DFT results

compound	space group	system	functional	remark	result
Ru(0001) with a (2×2) O adlayer at quarter-monolayer coverage in hcp hollows	-	band of the C-H stretch of CH3 bonded to three Ru (the higher in wavenumber of 2 such; one mode per cell) at the reacting site after the step AlMe3 → AlMe2* + Me*, cell area 1.0 nm²	rev-vdW-DF2	such values missed their lab check in r2SCAN+rVV10; the product may have lower forms	harmonic vibrational frequency 2920 cm-1
Q³ α-cristobalite SiO2(101) surface (4.9 SiOH nm⁻²)	-	band of the antisymmetric C-H stretch of CH3 bonded to N (the higher in wavenumber of 2 such; 5 modes per cell) at the reacting site after the step Hf-O-H* + Hf(NMe2)4 → Hf-O-Hf(NMe2)3* + HNMe2 (earlier: HfCl4 binds at O-H and loses Cl as HCl, then H2O replaces the grafted group's Cl with OH, releasing HCl (three times)), cell area 1.6 nm²	rev-vdW-DF2	such values missed their lab check in r2SCAN+rVV10; the product may have lower forms	intensity-weighted centroid of the harmonic frequencies 2987 cm-1
monoclinic Ga2O3	-	Li(Ga)-S(O) pair, charge +2, at a 6-fold site of Ga and a 4-fold site of O, C1 but nearly Cs symmetry, local vibrational mode: the highest of 2	HSE06 at r2SCAN's lattice	its lab check passed, but had no case like this	harmonic frequency 934 cm-1
β-Si3N4(0001) covered with NH2 (6.0 nm⁻²) and NH (6.0 nm⁻²)	-	band of the N-C stretch of CH2 bonded to C and N (mixed with the N-C stretch of CH3 bonded to N; the higher in wavenumber of 2 such; one mode per cell) at the reacting site before the step N-Hf(NH2)(NEtMe)2* + NH3 → N-Hf(NH2)2(NEtMe)* + HNEtMe (earlier: Hf(NEtMe)4 binds at N-H and loses NEtMe as HNEtMe, then NH3 replaces the grafted group's NEtMe with NH2, releasing HNEtMe), cell area 1.5 nm²	rev-vdW-DF2	such values missed their lab check in r2SCAN+rVV10	harmonic vibrational frequency 1141 cm-1
4H-SiC	-	Si(C)-Ti(Si) pair, 4H polytype, charge +3, Cs symmetry, local vibrational mode: the 3rd highest of 6, mostly of atoms other than the defect's Si, in a phonon gap	RPBE at r2SCAN's lattice	its lab check passed, but had no case like this; the ground state's spin is unsure	harmonic frequency 677 cm-1
B3 AlAs	-	O(As)-Si(Al) pair, charge 0, C3v symmetry, local vibrational mode: the highest of 8, 2-fold degenerate	PBEsol at r2SCAN's lattice	-	harmonic mode frequency ω (64-site supercell, Brillouin zone sampled at one point) 503 cm-1
a-InGaZnO4 surface at a coverage of 6.9 OH/nm²	-	band of the O-H stretch of hydrogen-bonded OH bonded to Ga and In (one mode per cell) at the reacting site after the step O-GaMe2* + H2O → O-GaMe(OH)* + CH4 (earlier: GaMe3 binds at O-H and loses Me as CH4), cell area 1.2 nm²	r2SCAN+rVV10	such values missed their lab check in r2SCAN+rVV10; one small patch, and a learned potential made the glass; the product may have lower forms	harmonic vibrational frequency 3474 cm-1; harmonic frequency of the deuterated isotopologue (D replacing H) 2533 cm-1
bixbyite In2O3	Ia-3	N(O)-W(In) pair, charge +2, C1 symmetry, local vibrational mode: the 3rd highest of 6, mostly of atoms other than the defect's N	RPBE at r2SCAN's lattice	its lab check passed, but had no case like this; may lie within the host's longitudinal optical band	harmonic frequency 642 cm-1
hydroxylated cubic bixbyite Y2O3(111) at a bridging OH coverage of 3.1 per nm²	-	band of the O-H stretch of OH bonded to three Y (one mode per cell) at the reacting site before the step O-H* + SiMe3(NMe2) → O-SiMe3* + HNMe2, cell area 1.9 nm²	PBEsol	such values missed their lab check in r2SCAN+rVV10	harmonic vibrational frequency 3719 cm-1
clean Ge(100)-p(2×2) with buckled dimers	-	band of the symmetric C-H stretch of CH3 bonded to C (4 modes per cell) at the reacting site after the step Hf(NEtMe)4 → Hf(NEtMe)3* + NEtMe*, cell area 1.3 nm²	PBEsol	another conformer than in r2SCAN+rVV10; the product may have lower forms	intensity-weighted centroid of the harmonic frequencies 2930 cm-1
3C-GaP	-	H(i)-H(i) pair, charge 0, D2d symmetry, local vibrational mode: the highest of 3, mainly a stretch of H-H	r²SCAN	-	harmonic frequency 4111 cm-1; harmonic mode frequency ω (64-site supercell, Brillouin zone sampled at one point) 4125 cm-1; harmonic wavenumber with deuterium substituted for both of the defect's hydrogen atoms 2908 cm-1
AlN(10-10) passivated with one OH group on every outermost Al and one H atom on every outermost N	-	band of the bend of NH bonded to three Al (mixed with the Mo-O stretch of O bonded to Mo; the highest in wavenumber of 3 such; one mode per cell) at the reacting site after the step O-H* + MoO2Cl2 → O-MoO2Cl* + HCl, cell area 0.9 nm²	PBEsol	the product may have lower forms	harmonic vibrational frequency 970 cm-1
2H-WSe2	P63/mmc	O on Se's site next to interstitial H, 2H polytype, at the measured lattice, charge 0, C3v symmetry, local vibrational mode: the 2nd highest of 4, a bend or wag of H across its bond to O, 2-fold degenerate	r²SCAN	a nearby empty level may soften the modes too much	harmonic frequency 779 cm-1; harmonic mode frequency ω (72-site supercell, Brillouin zone sampled at one point) 768 cm-1; wavenumber ν̃ in the harmonic approximation for ²H on the defect's H site 603 cm-1; ¹⁸O-labelled mode wavenumber in the harmonic approximation (label replacing the ¹⁶O of the defect) 772 cm-1
clean Mo(110)	-	band of the rock of CH3 bonded to Si (mixed with the rock of CH3 bonded to Mo and Si; the higher in wavenumber of 2 such; one mode per cell) at the reacting site after the step SiHMe3 → SiMe3* + H*, cell area 1.1 nm²	r2SCAN+rVV10	such values missed their lab check in r2SCAN+rVV10; the product may have lower forms	harmonic vibrational frequency 825 cm-1; harmonic frequency of the deuterated isotopologue (D replacing H) 661 cm-1
H/Si(100)-(2×1) at 1 ML coverage (one H on each dimerized Si)	-	gain peak (mostly the symmetric C-H stretch of CH2 bonded to C and N) in the infrared difference spectrum (after less before, reacting groups only, field normal to the surface, 20 cm-1 line width) of the step Si-H* + Hf(NEtMe)4 → Si-Hf(NEtMe)3* + HNEtMe, cell area 1.2 nm²	r2SCAN+rVV10	the product may have lower forms	harmonic vibrational frequency 2892 cm-1
monoclinic ZrO2	-	C(O)-Ga(Zr) pair, charge +1, at a 3-fold site of O, C1 symmetry, local vibrational mode: the highest of 2	r²SCAN	its lab check passed, but had no case like this; the structure may be metastable in r2SCAN	harmonic frequency 1013 cm-1; harmonic wavenumber ν̃ with the defect's carbon-12 atom replaced by carbon-13 987 cm-1